Computed values

When La₂H₄BrCl [P2/m] is calculated with HSE06+D3, the alloy formation enthalpy from the R-3m parent compounds LaH₂Br and LaH₂Cl is 0.340 meV per atom.